When the (100) face of half-Heusler YNiSb (top layer Ni, then YSb and, on the other side, top layer YSb, then Ni) is calculated with r²SCAN, the mean surface excess energy per unit area is 1.31 J/m2 and the average tensile surface stress (τ_11 + τ_22)/2 is 0.2 N/m. We ran r²SCAN on the (110) face of beryllium sulfide (space group P42/mnm) (top layer half a plane of Be2S2, then Be, from the bulk band edges) and found that its electron affinity is 2.9 eV.